Relaxed structures from a DFT study of these cases:
- interstitial C in Pt2Si (I4/mmm)
- off-center C on Si's site in Pt2Si (I4/mmm)
- the rearranged defect that began as C on Pt's site in Pt2Si (I4/mmm)

They can include metastable forms and reference structures, such as a clean host or a free molecule. Learned potentials proposed many of the starting structures, and made any amorphous part.

A periodic cell (CPt144Si72), relaxed in r2SCAN:
217
Lattice="11.8364 -11.8364 0 11.8364 11.8364 0 11.8364 0 11.9089" pbc="T T T"
Si 11.827 -11.797 0
C 11.114 -8.613 0
Si 7.93 -7.9 0
Si 15.681 -7.873 0
Si 12.372 -7.355 0
Si 7.916 -3.967 0
Si 11.854 -4.046 0
Si 3.951 -3.94 0
Si 15.779 -3.948 0
Si 19.722 -3.934 0
Si 3.924 0.025 0
Si 7.885 -0.006 0
Si 11.835 -0.019 0
Si 15.793 -0.005 0
Si 19.744 0.016 0
Si 7.872 3.944 0
Si 11.831 3.94 0
Si 15.793 3.942 0
Si 11.833 7.902 0
Pt 7.908 -5.934 1.501
Pt 15.795 -5.898 1.507
Pt 5.928 -3.95 1.479
Pt 9.871 -3.958 1.504
Pt 13.83 -3.932 1.507
Pt 17.761 -3.935 1.487
Pt 3.941 -1.963 1.479
Pt 7.893 -1.981 1.48
Pt 11.838 -1.995 1.473
Pt 15.793 -1.966 1.487
Pt 19.731 -1.964 1.485
Pt 1.957 0.017 1.501
Pt 5.91 0.002 1.48
Pt 9.862 -0.01 1.48
Pt 13.81 -0.01 1.477
Pt 17.763 0.003 1.485
Pt 21.701 0.007 1.499
Pt 3.932 1.98 1.504
Pt 7.881 1.971 1.48
Pt 11.834 1.965 1.481
Pt 15.788 1.97 1.48
Pt 19.734 1.974 1.499
Pt 5.896 3.948 1.473
Pt 9.856 3.943 1.481
Pt 13.811 3.943 1.479
Pt 17.765 3.943 1.48
Pt 7.881 5.919 1.477
Pt 11.834 5.92 1.479
Pt 15.789 5.918 1.477
Pt 9.86 7.897 1.48
Pt 13.809 7.898 1.477
Pt 11.834 9.874 1.48
Pt 11.824 -9.853 1.589
Pt 9.874 -7.903 1.589
Pt 13.865 -7.873 1.725
Pt 11.854 -5.862 1.725
Si 17.75 -5.915 2.973
Si 5.919 -1.972 2.962
Si 9.868 -1.984 2.968
Si 13.812 -1.978 2.973
Si 17.759 -1.968 2.972
Si 21.698 -1.962 2.971
Si 5.907 1.977 2.968
Si 9.854 1.963 2.957
Si 13.815 1.959 2.955
Si 17.765 1.97 2.971
Si 21.682 1.955 3.04
Si 9.85 5.924 2.955
Si 13.817 5.927 2.951
Si 17.767 5.916 2.967
Si 13.807 9.876 2.967
Si 13.816 -9.901 3.057
Si 9.826 -5.912 3.057
Si 13.861 -5.866 3.088
Pt 19.722 -5.914 4.444
Pt 21.693 -3.94 4.442
Pt 9.858 -0.006 4.445
Pt 13.813 -0.005 4.444
Pt 7.885 1.967 4.445
Pt 11.834 1.962 4.433
Pt 15.787 1.966 4.442
Pt 9.853 3.943 4.433
Pt 13.815 3.944 4.418
Pt 11.835 5.924 4.418
Pt 15.788 5.923 4.435
Pt 13.814 7.897 4.435
Pt 15.791 -9.869 4.5
Pt 17.75 -7.893 4.457
Pt 15.804 -5.911 4.523
Pt 9.858 -3.937 4.5
Pt 13.816 -3.923 4.523
Pt 17.756 -3.939 4.464
Pt 7.888 -1.974 4.452
Pt 11.835 -1.978 4.457
Pt 15.789 -1.971 4.464
Pt 19.726 -1.968 4.464
Pt 23.671 -1.965 4.454
Pt 5.917 -0.003 4.452
Pt 17.759 -0.002 4.464
Pt 21.695 -0.009 4.497
Pt 25.65 -0.017 4.507
Pt 19.719 1.968 4.497
Pt 23.674 1.965 4.532
Pt 17.762 3.944 4.454
Pt 21.692 3.946 4.532
Pt 19.71 5.923 4.507
Pt 17.758 7.896 4.451
Pt 15.787 9.867 4.451
Pt 13.817 -7.891 4.587
Pt 11.836 -5.91 4.587
Si 19.71 -7.895 5.925
Si 19.719 -3.932 5.941
Si 23.668 -3.922 5.913
Si 7.881 -0.01 5.936
Si 11.833 -0.017 5.925
Si 15.795 -0.009 5.941
Si 11.827 3.936 5.888
Si 15.806 3.94 5.913
Si 15.798 7.907 5.927
Si 15.806 -7.896 5.996
Si 11.831 -3.922 5.996
Si 15.798 -3.929 5.982
Si 19.717 -0.01 5.973
Si 23.669 -0.017 5.984
Si 27.632 -0.009 5.968
Si 19.71 3.942 5.984
Si 23.664 3.936 6.021
Si 19.719 7.904 5.968
Pt 23.672 -5.91 7.322
Pt 13.817 3.945 7.322
Pt 19.719 -9.868 7.412
Pt 21.692 -7.89 7.376
Pt 19.71 -5.914 7.401
Pt 21.694 -3.937 7.409
Pt 25.652 -3.923 7.386
Pt 27.625 -1.971 7.444
Pt 9.859 -0.009 7.412
Pt 13.813 -0.017 7.401
Pt 29.595 -0.002 7.445
Pt 11.837 1.965 7.376
Pt 15.791 1.967 7.409
Pt 15.804 5.925 7.386
Pt 17.756 7.898 7.444
Pt 19.726 9.868 7.445
Pt 17.762 -7.892 7.455
Pt 15.788 -5.914 7.474
Pt 13.814 -3.94 7.474
Pt 17.758 -3.941 7.458
Pt 11.835 -1.965 7.455
Pt 15.787 -1.969 7.458
Pt 19.725 -1.974 7.457
Pt 23.671 -1.978 7.452
Pt 17.753 -0.003 7.457
Pt 21.694 -0.006 7.464
Pt 25.649 -0.005 7.465
Pt 19.721 1.967 7.464
Pt 23.67 1.962 7.476
Pt 27.623 1.966 7.467
Pt 17.75 3.944 7.452
Pt 21.69 3.943 7.476
Pt 25.651 3.944 7.491
Pt 19.722 5.922 7.465
Pt 23.671 5.924 7.491
Pt 21.693 7.896 7.467
Si 25.697 -5.866 8.821
Si 21.682 -9.881 8.869
Si 17.767 -5.92 8.942
Si 21.663 -5.912 8.851
Si 13.807 -1.96 8.942
Si 17.755 -1.972 8.947
Si 21.704 -1.984 8.941
Si 25.648 -1.978 8.936
Si 29.595 -1.968 8.936
Si 13.816 1.935 8.851
Si 17.743 1.977 8.941
Si 29.602 1.97 8.937
Si 17.75 5.921 8.936
Si 21.698 9.874 8.937
Si 21.69 1.963 8.952
Si 25.651 1.959 8.954
Si 21.686 5.924 8.954
Si 25.654 5.927 8.958
Pt 25.701 -7.873 10.184
Pt 23.69 -5.862 10.184
Pt 23.661 -9.853 10.32
Pt 21.711 -7.903 10.32
Pt 19.744 -5.934 10.408
Pt 27.631 -5.898 10.402
Pt 17.764 -3.95 10.43
Pt 21.707 -3.958 10.405
Pt 25.666 -3.932 10.402
Pt 29.597 -3.935 10.421
Pt 15.777 -1.963 10.43
Pt 19.73 -1.981 10.429
Pt 23.675 -1.995 10.436
Pt 27.629 -1.966 10.421
Pt 31.567 -1.964 10.423
Pt 13.794 0.017 10.408
Pt 17.746 0.002 10.429
Pt 21.698 -0.01 10.429
Pt 25.646 -0.01 10.432
Pt 29.6 0.003 10.423
Pt 33.537 0.007 10.41
Pt 15.769 1.98 10.405
Pt 19.717 1.971 10.429
Pt 23.67 1.965 10.428
Pt 27.625 1.97 10.428
Pt 31.57 1.974 10.41
Pt 17.733 3.948 10.436
Pt 21.693 3.943 10.428
Pt 25.647 3.943 10.43
Pt 29.602 3.943 10.428
Pt 19.718 5.919 10.432
Pt 23.67 5.92 10.43
Pt 27.625 5.918 10.432
Pt 21.697 7.897 10.428
Pt 25.646 7.898 10.432
Pt 23.67 9.874 10.428

A periodic cell (CPt144Si72), relaxed in r2SCAN:
217
Lattice="11.8364 -11.8364 0 11.8364 11.8364 0 11.8364 0 11.9089" pbc="T T T"
Si 11.836 -7.959 0.009
Si 3.877 0 0.009
Si 19.796 0 0.009
Si 11.836 7.959 0.009
Si 23.673 0 0.654
Pt 9.855 -7.892 1.512
Pt 13.818 -7.892 1.512
Pt 7.888 -5.924 1.48
Pt 11.836 -5.94 1.478
Pt 15.785 -5.924 1.48
Pt 9.86 -3.959 1.469
Pt 13.812 -3.959 1.469
Pt 5.912 -3.948 1.48
Pt 17.76 -3.948 1.48
Pt 3.944 -1.982 1.512
Pt 7.877 -1.976 1.469
Pt 11.836 -1.98 1.45
Pt 15.795 -1.976 1.469
Pt 19.729 -1.982 1.512
Pt 5.897 0 1.478
Pt 9.856 0 1.45
Pt 13.817 0 1.45
Pt 17.776 0 1.478
Pt 3.944 1.982 1.512
Pt 7.877 1.976 1.469
Pt 11.836 1.98 1.45
Pt 15.795 1.976 1.469
Pt 19.729 1.982 1.512
Pt 5.912 3.948 1.48
Pt 17.76 3.948 1.48
Pt 9.86 3.959 1.469
Pt 13.812 3.959 1.469
Pt 7.888 5.924 1.48
Pt 11.836 5.94 1.478
Pt 15.785 5.924 1.48
Pt 9.855 7.892 1.512
Pt 13.818 7.892 1.512
Pt 11.836 -9.778 1.701
Pt 2.058 0 1.701
Pt 21.615 0 1.701
Pt 11.836 9.778 1.701
Si 9.851 -1.986 2.93
Si 13.822 -1.986 2.93
Si 9.851 1.986 2.93
Si 13.822 1.986 2.93
Si 9.861 -5.928 2.971
Si 13.811 -5.928 2.971
Si 17.755 -5.918 2.967
Si 5.908 -1.975 2.971
Si 17.765 -1.975 2.971
Si 5.908 1.975 2.971
Si 17.764 1.975 2.971
Si 9.861 5.928 2.971
Si 13.811 5.928 2.971
Si 17.755 5.918 2.967
Si 13.843 -9.83 3.093
Si 21.666 -2.007 3.093
Si 21.666 2.007 3.093
Si 13.843 9.83 3.093
Pt 9.858 -3.949 4.429
Pt 13.815 -3.949 4.429
Pt 7.887 -1.978 4.429
Pt 11.836 -1.983 4.379
Pt 15.786 -1.978 4.429
Pt 9.854 0 4.379
Pt 13.819 0 4.379
Pt 7.887 1.978 4.429
Pt 11.836 1.983 4.379
Pt 15.786 1.978 4.429
Pt 9.858 3.949 4.429
Pt 13.815 3.949 4.429
Pt 15.799 -9.859 4.521
Pt 13.814 -7.873 4.521
Pt 17.753 -7.887 4.458
Pt 11.836 -5.923 4.456
Pt 15.786 -5.92 4.458
Pt 19.723 -5.916 4.458
Pt 21.695 -3.963 4.521
Pt 17.756 -3.95 4.458
Pt 19.71 -1.977 4.521
Pt 5.914 0 4.456
Pt 17.759 0 4.456
Pt 19.71 1.977 4.521
Pt 17.756 3.95 4.458
Pt 21.695 3.963 4.521
Pt 11.836 5.923 4.456
Pt 15.786 5.92 4.458
Pt 19.723 5.916 4.458
Pt 13.814 7.873 4.521
Pt 17.753 7.887 4.458
Pt 15.799 9.859 4.521
Pt 23.673 -1.977 4.602
Pt 21.695 0 4.602
Pt 25.65 0 4.602
Pt 23.673 1.977 4.602
Si 11.836 0 5.843
Si 19.717 -7.881 5.929
Si 11.836 -3.957 5.904
Si 15.792 -3.955 5.929
Si 7.879 0 5.904
Si 15.793 0 5.904
Si 11.836 3.957 5.904
Si 15.792 3.955 5.929
Si 19.717 7.881 5.929
Si 15.796 -7.876 5.977
Si 19.713 -3.96 5.977
Si 23.673 -3.973 6.003
Si 19.7 0 6.003
Si 27.645 0 6.003
Si 19.713 3.96 5.977
Si 23.673 3.973 6.003
Si 15.796 7.876 5.977
Si 23.673 0 6.057
Pt 11.836 -1.968 7.315
Pt 9.868 0 7.315
Pt 13.804 0 7.315
Pt 11.836 1.968 7.315
Pt 19.719 -9.862 7.389
Pt 17.76 -7.888 7.448
Pt 21.698 -7.883 7.389
Pt 15.785 -5.913 7.448
Pt 19.724 -5.923 7.448
Pt 13.811 -3.954 7.389
Pt 17.749 -3.949 7.448
Pt 15.79 -1.975 7.389
Pt 15.79 1.975 7.389
Pt 17.749 3.949 7.448
Pt 13.811 3.954 7.389
Pt 15.785 5.913 7.448
Pt 19.724 5.923 7.448
Pt 17.76 7.888 7.448
Pt 21.698 7.883 7.389
Pt 19.719 9.862 7.389
Pt 23.673 -5.931 7.451
Pt 21.693 -3.955 7.474
Pt 25.652 -3.955 7.474
Pt 19.718 -1.98 7.474
Pt 23.673 -1.985 7.51
Pt 27.627 -1.98 7.474
Pt 17.741 0 7.451
Pt 21.688 0 7.51
Pt 25.658 0 7.51
Pt 29.604 0 7.451
Pt 19.718 1.98 7.474
Pt 23.673 1.985 7.51
Pt 27.627 1.98 7.474
Pt 21.693 3.955 7.474
Pt 25.652 3.955 7.474
Pt 23.673 5.931 7.451
Si 21.681 -9.845 8.825
Si 13.828 -1.991 8.825
Si 13.828 1.991 8.825
Si 21.681 9.845 8.825
Si 17.755 -5.918 8.938
Si 21.7 -5.938 8.934
Si 25.645 -5.938 8.934
Si 17.735 -1.972 8.934
Si 29.611 -1.972 8.934
Si 17.735 1.972 8.934
Si 29.611 1.972 8.934
Si 17.755 5.918 8.938
Si 21.7 5.938 8.934
Si 25.645 5.938 8.934
Si 21.683 -1.99 8.963
Si 25.663 -1.99 8.963
Si 21.683 1.99 8.963
Si 25.663 1.99 8.963
Pt 23.673 -9.829 10.276
Pt 13.844 0 10.276
Pt 33.501 0 10.276
Pt 23.673 9.829 10.276
Pt 21.709 -7.905 10.4
Pt 25.636 -7.905 10.4
Pt 19.729 -5.928 10.42
Pt 23.673 -5.94 10.428
Pt 27.617 -5.928 10.42
Pt 21.696 -3.96 10.429
Pt 25.65 -3.96 10.429
Pt 17.744 -3.944 10.42
Pt 29.601 -3.944 10.42
Pt 15.768 -1.963 10.4
Pt 19.712 -1.977 10.429
Pt 23.673 -1.982 10.429
Pt 27.633 -1.977 10.429
Pt 31.578 -1.963 10.4
Pt 17.733 0 10.428
Pt 21.69 0 10.429
Pt 25.655 0 10.429
Pt 29.613 0 10.428
Pt 15.768 1.963 10.4
Pt 19.712 1.977 10.429
Pt 23.673 1.982 10.429
Pt 27.633 1.977 10.429
Pt 31.578 1.963 10.4
Pt 17.744 3.944 10.42
Pt 29.601 3.944 10.42
Pt 21.696 3.96 10.429
Pt 25.65 3.96 10.429
Pt 19.729 5.928 10.42
Pt 23.673 5.94 10.428
Pt 27.617 5.928 10.42
Pt 21.709 7.905 10.4
Pt 25.636 7.905 10.4
C 11.836 0 10.788
Si 19.745 -7.909 11.903
Si 19.715 -3.958 11.904
Si 23.673 -3.975 11.903
Si 27.631 -3.958 11.904
Si 15.764 -3.928 11.903
Si 19.698 0 11.903
Si 23.673 0 11.894
Si 27.647 0 11.903
Si 15.764 3.928 11.903
Si 19.715 3.958 11.904
Si 23.673 3.975 11.903
Si 27.631 3.958 11.904
Si 19.745 7.909 11.903

A periodic cell (CPt144Si71), relaxed in r2SCAN:
216
Lattice="11.8364 -11.8364 0 11.8364 11.8364 0 11.8364 0 11.9089" pbc="T T T"
Si 7.892 -3.941 0.001
Si 11.836 -3.942 0.005
Si 15.781 -3.941 0.001
Si 7.883 -0.002 0.004
Si 11.836 -0.005 0.01
Si 15.79 -0.002 0.004
Si 7.881 3.941 -0.001
Si 15.792 3.941 -0.001
C 11.836 -11.167 0.347
Pt 1.776 0.048 1.248
Pt 21.897 0.048 1.248
Pt 11.836 9.823 1.416
Pt 9.845 -7.851 1.513
Pt 13.828 -7.851 1.513
Pt 7.876 -5.902 1.487
Pt 11.836 -5.901 1.501
Pt 15.797 -5.902 1.487
Pt 5.895 -3.922 1.483
Pt 9.857 -3.937 1.496
Pt 13.815 -3.937 1.496
Pt 17.778 -3.922 1.483
Pt 7.879 -1.966 1.492
Pt 11.836 -1.971 1.502
Pt 15.794 -1.966 1.492
Pt 3.884 -1.922 1.458
Pt 19.789 -1.922 1.458
Pt 5.891 0.007 1.47
Pt 9.86 -0.001 1.502
Pt 13.813 -0.001 1.502
Pt 17.782 0.007 1.47
Pt 3.907 1.958 1.465
Pt 7.881 1.968 1.489
Pt 11.836 1.971 1.483
Pt 15.792 1.968 1.489
Pt 19.765 1.958 1.465
Pt 5.904 3.939 1.485
Pt 9.859 3.94 1.483
Pt 13.814 3.94 1.483
Pt 17.768 3.939 1.485
Pt 7.886 5.913 1.484
Pt 11.836 5.916 1.472
Pt 15.787 5.913 1.484
Pt 9.859 7.883 1.467
Pt 13.813 7.883 1.467
Pt 11.836 -9.695 1.681
Si 21.743 -1.922 2.912
Si 13.766 9.915 2.912
Si 13.861 -9.878 3.013
Si 9.857 -5.9 2.993
Si 13.816 -5.9 2.993
Si 17.762 -5.913 2.973
Si 5.891 -1.955 2.961
Si 9.858 -1.97 2.986
Si 13.815 -1.97 2.986
Si 17.782 -1.955 2.961
Si 5.901 1.969 2.967
Si 9.86 1.971 2.978
Si 13.813 1.971 2.978
Si 17.771 1.969 2.967
Si 21.648 1.958 3.013
Si 9.866 5.919 2.965
Si 13.807 5.919 2.965
Si 17.748 5.923 2.973
Pt 21.71 -3.928 4.427
Pt 19.75 -1.963 4.43
Pt 23.673 -1.952 4.436
Pt 21.704 0.004 4.444
Pt 25.642 0.004 4.444
Pt 11.836 5.92 4.449
Pt 13.799 7.909 4.427
Pt 15.759 9.874 4.43
Pt 15.793 -9.863 4.483
Pt 13.816 -7.885 4.483
Pt 17.759 -7.888 4.462
Pt 11.836 -5.913 4.48
Pt 15.793 -5.911 4.466
Pt 19.736 -5.914 4.458
Pt 9.857 -3.939 4.478
Pt 13.815 -3.939 4.478
Pt 17.77 -3.934 4.453
Pt 7.878 -1.97 4.462
Pt 11.836 -1.972 4.476
Pt 15.795 -1.97 4.462
Pt 5.91 0 4.461
Pt 9.859 0 4.481
Pt 13.814 0 4.481
Pt 17.763 0 4.461
Pt 7.885 1.971 4.463
Pt 11.836 1.97 4.463
Pt 15.788 1.971 4.463
Pt 19.716 1.973 4.483
Pt 23.673 1.981 4.533
Pt 9.864 3.944 4.46
Pt 13.808 3.944 4.46
Pt 17.75 3.948 4.462
Pt 21.693 3.951 4.483
Pt 15.773 5.923 4.458
Pt 19.716 5.926 4.466
Pt 17.739 7.902 4.453
Si 19.733 -7.892 5.95
Si 19.745 -3.934 5.934
Si 23.673 -3.935 5.928
Si 11.836 3.944 5.948
Si 15.776 3.944 5.95
Si 15.764 7.902 5.934
Si 15.791 -7.886 5.961
Si 11.836 -3.949 5.961
Si 15.798 -3.943 5.952
Si 7.88 -0.002 5.955
Si 11.836 0.006 5.957
Si 15.793 -0.002 5.955
Si 19.74 -0.01 5.953
Si 23.673 -0.01 5.964
Si 27.606 -0.01 5.953
Si 19.718 3.951 5.961
Si 23.673 3.957 5.975
Si 19.711 7.894 5.952
Pt 19.733 -9.867 7.442
Pt 17.763 -7.893 7.443
Pt 21.703 -7.895 7.442
Pt 15.793 -5.919 7.442
Pt 19.737 -5.918 7.431
Pt 23.673 -5.917 7.423
Pt 13.816 -3.955 7.442
Pt 17.768 -3.948 7.434
Pt 21.706 -3.946 7.429
Pt 25.639 -3.946 7.429
Pt 11.836 -1.98 7.434
Pt 15.786 -1.978 7.441
Pt 19.736 -1.976 7.435
Pt 23.673 -1.975 7.441
Pt 27.61 -1.976 7.435
Pt 9.866 -0.006 7.434
Pt 13.807 -0.006 7.434
Pt 17.759 -0.005 7.442
Pt 29.587 -0.005 7.442
Pt 15.776 1.969 7.442
Pt 19.725 1.97 7.449
Pt 27.62 1.97 7.449
Pt 13.806 3.941 7.442
Pt 17.746 3.943 7.443
Pt 15.772 5.919 7.431
Pt 19.716 5.918 7.442
Pt 17.741 7.888 7.434
Pt 21.693 7.881 7.442
Pt 19.723 9.858 7.441
Pt 21.701 -0.002 7.46
Pt 25.644 -0.002 7.46
Pt 11.836 1.979 7.464
Pt 23.673 1.971 7.463
Pt 21.694 3.943 7.45
Pt 25.651 3.943 7.45
Pt 23.673 5.917 7.457
Si 21.719 -9.878 8.941
Si 17.77 -5.921 8.927
Si 21.709 -5.923 8.924
Si 25.637 -5.923 8.924
Si 13.803 -2.002 8.925
Si 17.767 -1.981 8.925
Si 21.702 -1.978 8.934
Si 25.643 -1.978 8.934
Si 29.579 -1.981 8.925
Si 13.79 1.958 8.941
Si 17.75 1.97 8.929
Si 21.692 1.966 8.941
Si 25.653 1.966 8.941
Si 29.595 1.97 8.929
Si 17.739 5.915 8.927
Si 21.689 5.91 8.934
Si 25.657 5.91 8.934
Si 21.707 9.834 8.925
Pt 13.828 -0.049 10.332
Pt 33.517 -0.049 10.332
Pt 21.732 -7.921 10.423
Pt 25.613 -7.921 10.423
Pt 19.747 -5.927 10.416
Pt 23.673 -5.913 10.409
Pt 27.598 -5.927 10.416
Pt 17.768 -3.957 10.418
Pt 29.578 -3.957 10.418
Pt 21.703 -3.946 10.421
Pt 25.643 -3.946 10.421
Pt 15.798 -1.995 10.405
Pt 19.729 -1.974 10.422
Pt 23.673 -1.972 10.426
Pt 27.617 -1.974 10.422
Pt 31.548 -1.995 10.405
Pt 17.75 -0.004 10.414
Pt 21.698 -0.003 10.437
Pt 25.648 -0.003 10.437
Pt 29.595 -0.004 10.414
Pt 15.777 1.978 10.404
Pt 19.72 1.97 10.423
Pt 23.673 1.968 10.418
Pt 27.625 1.97 10.423
Pt 31.568 1.978 10.404
Pt 17.746 3.945 10.418
Pt 21.695 3.94 10.421
Pt 25.65 3.94 10.421
Pt 29.6 3.945 10.418
Pt 19.714 5.909 10.418
Pt 23.673 5.91 10.416
Pt 27.631 5.909 10.418
Pt 21.688 7.873 10.415
Pt 25.658 7.873 10.415
Pt 23.673 9.843 10.379
Pt 23.673 -10.034 10.533
Si 19.741 -7.89 11.902
Si 23.673 -7.858 11.903
Si 27.604 -7.89 11.902
Si 15.783 -3.948 11.902
Si 15.744 0.006 11.866
Si 31.601 0.006 11.866
Si 23.673 3.941 11.906
Si 19.726 7.888 11.902
Si 23.673 7.895 11.873

A periodic cell (CPt143Si72), relaxed in r2SCAN:
216
Lattice="11.8364 -11.8364 0 11.8364 11.8364 0 11.8364 0 11.9089" pbc="T T T"
Si 15.782 -7.872 0
Si 7.898 -3.956 0.001
Si 11.834 -3.944 0.008
Si 15.772 -3.943 0.007
Si 3.911 0.001 0.003
Si 7.89 -0.002 -0.001
Si 11.843 -0.005 0.003
Si 15.762 -0.006 0.01
Si 19.811 -0.018 0.107
Pt 11.837 9.886 1.441
Pt 11.841 -9.884 1.458
Pt 9.862 -7.889 1.477
Pt 13.804 -7.886 1.48
Pt 7.895 -5.934 1.478
Pt 11.832 -5.921 1.491
Pt 15.772 -5.915 1.5
Pt 5.927 -3.957 1.484
Pt 9.863 -3.949 1.497
Pt 13.803 -3.944 1.506
Pt 17.746 -3.948 1.499
Pt 3.951 -1.985 1.466
Pt 7.894 -1.976 1.486
Pt 11.835 -1.974 1.511
Pt 15.775 -1.973 1.504
Pt 19.73 -1.993 1.529
Pt 1.956 0 1.455
Pt 5.913 -0.001 1.475
Pt 9.865 -0.001 1.483
Pt 13.803 -0.003 1.505
Pt 17.76 -0.005 1.494
Pt 3.946 1.982 1.473
Pt 7.891 1.975 1.49
Pt 11.838 1.973 1.497
Pt 15.783 1.965 1.494
Pt 19.739 1.971 1.496
Pt 9.864 3.947 1.479
Pt 13.813 3.94 1.482
Pt 17.761 3.937 1.485
Pt 5.918 3.953 1.488
Pt 7.886 5.92 1.483
Pt 11.837 5.919 1.465
Pt 15.788 5.908 1.482
Pt 9.862 7.885 1.463
Pt 13.807 7.886 1.457
Pt 21.757 0.005 1.646
Si 13.787 -9.878 2.927
Si 13.79 9.878 2.914
Si 9.861 -5.914 2.985
Si 13.796 -5.91 2.988
Si 17.749 -5.915 2.982
Si 5.919 -1.979 2.964
Si 9.867 -1.985 2.985
Si 13.804 -1.979 3.004
Si 17.741 -1.975 2.993
Si 21.72 -2.009 2.985
Si 5.913 1.977 2.965
Si 9.868 1.984 2.974
Si 13.813 1.975 2.987
Si 17.756 1.972 2.983
Si 21.717 2.014 2.994
Si 9.866 5.916 2.964
Si 13.81 5.915 2.959
Si 17.767 5.914 2.975
Pt 15.767 -9.863 4.433
Pt 13.802 -7.892 4.447
Pt 23.677 -1.978 4.432
Pt 5.91 -0.001 4.442
Pt 9.866 0.002 4.427
Pt 25.637 -0.001 4.429
Pt 13.81 7.893 4.425
Pt 15.771 9.864 4.426
Pt 17.748 -7.892 4.462
Pt 11.833 -5.903 4.49
Pt 15.775 -5.915 4.475
Pt 19.727 -5.923 4.462
Pt 21.701 -3.958 4.461
Pt 9.865 -3.938 4.496
Pt 13.802 -3.943 4.505
Pt 17.75 -3.949 4.481
Pt 7.887 -1.974 4.468
Pt 11.837 -1.971 4.511
Pt 15.781 -1.973 4.495
Pt 19.727 -1.98 4.478
Pt 13.821 0.001 4.484
Pt 17.756 0.001 4.477
Pt 21.693 -0.001 4.52
Pt 7.887 1.972 4.459
Pt 11.842 1.972 4.48
Pt 15.788 1.975 4.481
Pt 19.729 1.979 4.478
Pt 23.673 1.978 4.45
Pt 9.867 3.946 4.466
Pt 13.816 3.948 4.468
Pt 17.758 3.95 4.471
Pt 21.7 3.96 4.481
Pt 11.841 5.913 4.45
Pt 15.785 5.92 4.454
Pt 19.73 5.931 4.481
Pt 17.758 7.894 4.464
Si 15.769 -7.893 5.943
Si 19.727 -7.891 5.949
Si 23.681 -3.953 5.935
Si 7.873 -0.016 5.939
Si 23.683 -0.001 5.941
Si 27.608 0.001 5.925
Si 15.776 7.897 5.931
Si 19.728 -3.957 5.959
Si 11.819 -3.921 6.012
Si 15.777 -3.945 5.979
Si 11.87 -0.009 5.964
Si 15.787 0.005 5.98
Si 19.717 0.001 5.969
Si 11.847 3.951 5.959
Si 15.785 3.952 5.961
Si 19.726 3.958 5.966
Si 23.675 3.955 5.956
Si 19.745 7.915 5.986
Pt 9.879 0.048 7.345
Pt 19.718 -9.86 7.41
Pt 17.744 -7.895 7.432
Pt 21.707 -7.903 7.446
Pt 19.731 -5.931 7.446
Pt 23.676 -5.921 7.445
Pt 21.704 -3.956 7.439
Pt 25.643 -3.947 7.425
Pt 19.73 -1.979 7.443
Pt 23.67 -1.978 7.414
Pt 27.604 -1.969 7.416
Pt 25.639 0 7.423
Pt 29.581 0.001 7.428
Pt 11.869 1.984 7.445
Pt 19.728 1.98 7.45
Pt 23.669 1.977 7.427
Pt 27.606 1.97 7.423
Pt 25.641 3.949 7.438
Pt 15.784 5.931 7.436
Pt 17.756 7.909 7.431
Pt 15.777 -5.919 7.451
Pt 17.758 -3.955 7.455
Pt 13.801 -3.929 7.478
Pt 15.785 -1.973 7.474
Pt 11.807 -1.948 7.517
Pt 13.822 0.005 7.478
Pt 17.758 0.001 7.463
Pt 21.702 0 7.45
Pt 15.787 1.981 7.469
Pt 13.822 3.951 7.457
Pt 17.756 3.956 7.451
Pt 21.699 3.961 7.456
Pt 19.725 5.935 7.457
Pt 23.671 5.929 7.465
Pt 21.696 7.933 7.491
Pt 19.756 9.893 7.487
Si 21.742 -9.913 8.923
Si 17.766 -5.942 8.935
Si 21.703 -5.934 8.935
Si 25.647 -5.912 8.935
Si 17.761 -1.978 8.943
Si 21.709 -1.985 8.926
Si 25.632 -1.978 8.919
Si 29.56 -1.965 8.91
Si 29.582 1.95 8.913
Si 17.758 1.98 8.944
Si 21.705 1.983 8.932
Si 25.636 1.972 8.922
Si 17.747 5.936 8.932
Si 25.651 5.914 8.942
Si 21.694 5.963 8.94
Si 13.807 -1.953 8.968
Si 13.809 1.967 8.973
Si 21.64 10.337 9.179
Pt 31.6 1.828 10.332
Pt 23.654 -9.901 10.447
Pt 21.692 -7.921 10.412
Pt 25.649 -7.882 10.422
Pt 19.733 -5.937 10.422
Pt 23.664 -5.93 10.428
Pt 27.621 -5.904 10.422
Pt 17.765 -3.959 10.42
Pt 21.7 -3.953 10.42
Pt 25.631 -3.951 10.421
Pt 29.577 -3.938 10.421
Pt 15.789 -1.978 10.434
Pt 19.732 -1.977 10.418
Pt 23.669 -1.977 10.418
Pt 27.59 -1.983 10.418
Pt 17.752 0.001 10.431
Pt 21.702 -0.001 10.416
Pt 25.636 -0.001 10.413
Pt 29.527 -0.005 10.434
Pt 15.786 1.98 10.437
Pt 19.73 1.976 10.424
Pt 23.669 1.974 10.419
Pt 27.602 1.976 10.413
Pt 25.639 3.948 10.419
Pt 29.636 3.888 10.409
Pt 17.758 3.956 10.422
Pt 21.698 3.958 10.416
Pt 19.727 5.932 10.417
Pt 23.661 5.937 10.419
Pt 27.648 5.882 10.419
Pt 25.665 7.876 10.422
Pt 21.676 7.958 10.39
Pt 23.671 9.894 10.439
Pt 31.456 -1.959 10.456
C 32.768 -0.13 10.48
Pt 13.794 0.004 10.458
Si 34.505 -0.006 11.348
Si 23.67 -7.918 11.907
Si 15.797 -3.968 11.901
Si 31.56 -3.94 11.903
Si 23.673 3.943 11.903
Si 27.634 3.927 11.903
Si 31.576 3.88 11.88
Si 19.726 3.951 11.906
Si 23.659 7.917 11.886
